Calculated properties

1. MgScTi<sub>2</sub>N in P4/mmm: DFT-r2SCAN calculated band gap 0.00 eV